Simulation summary

Formula & Space group & System & Method & Remark & Result \\
\hline
orthorhombic tantalum molybdenum boride (Ta2MoB4) & Immm & - & DFT (PBEsol) & - & near-Fermi-level density of states (DOS, window half-width ≈ 0.2 eV) 0.339 states/eV per atom; GH 209.1 GPa; Hill Young's modulus EH 512.4 GPa; ν_VRH 0.225; longitudinal wave velocity of the polycrystalline aggregate 7.044 km/s; polycrystalline transverse sound velocity 4.195 km/s \\
tetragonal LiLa2CuO2Se2 & P-4m2 & keeping the LiLa2CuO2S2 lattice & DFT (PBEsol) & - & calculated Eg^dir 1.848 eV \\
trigonal hafnium vanadium platinum sulfide (HfVPtS6) & P3m1 & - & PBEsol+SOC & - & net magnetic moment μ 0.12 μB per atom \\
Mn2CoIn & F-43m & - & HISS & not the ground state & calculated band gap Eg 0.00 eV \\